{"formula": "Y3ScCu4", "sg": "Im-3m", "xc": "DFT-PBEsol", "remark": "doubtful: the cell and its end members may not have kept one structure", "mixing energy relative to YCu and ScCu in the Pm-3m structure [meV per atom]": 21.64}